DFT results

the RPA on the spins' coupling (on r²SCAN+U's orbitals) gives V4O5(PO4)2 in P1 (remark: too small to rank the orders) a FM stabilisation energy in the random-phase approximation (RPA) of 0.0 meV per magnetic atom. DFT (r2SCAN) predicts that the (01-12) surface of MnCo2Ga4 in R-3m has a work function Φ of 4.31 eV. DFT (r2SCAN) gives LaGdO2 in R-3m a mass density of 8.55 g/cm^3, an energy above the lowest-energy combination of other phases of 32 meV/atom, a cohesive energy per atom of 6.47 eV per atom and a D(E<sub>F</sub>) of 0.29 per eV per atom. DFT (r2SCAN) predicts that ordered Hf<sub>0.25</sub>Ti<sub>0.75</sub> in P6/mmm has a B<sub>0</sub> of 104 GPa. DFT (r2SCAN) gives 6H-BaTcO<sub>3</sub> a maximum local magnetic moment of 1.46 μ_B, a net magnetization of 0.00 T and an energy change from FM to the most stable non-FM ordering of -307 meV per magnetic atom. hybrid DFT (HSE06) gives ordered CuAlTe<sub>1.5</sub>S<sub>0.5</sub> in C2 a computed direct band gap of 2.05 eV. DFT (r2SCAN) gives HfCuGa in P63/mmc a net magnetization of 0.00 μB per atom. DFT (r2SCAN) gives PbMn<sub>2</sub>F<sub>6</sub> in P-31m a shear modulus of 21 GPa and a Young modulus of 56 GPa. AFQMC on cohesion (with the RPA's size correction) predicts that AlAsO4 in I-4 has an AFQMC atomization energy per atom of 5.17 eV per atom and a fraction of the cohesive energy due to electron correlation of 39 %. DFT (r2SCAN) gives Zr<sub>6</sub>Co<sub>23</sub> in Fm-3m a shear modulus of 88 GPa and a Young modulus of 226 GPa. DFT (r2SCAN) predicts that Cu<sub>6</sub>Al<sub>5</sub> in Cm has a mass density of 5.97 g/cm^3, an energy above the lowest-energy combination of other phases of 125 meV/atom, a cohesive energy per atom of 3.87 eV per atom and a D(E<sub>F</sub>) of 0.25 per eV per atom. DFT (r2SCAN) gives Zr5AgSn3 in P63/mcm a volume per atom of 21.8 Å3/atom.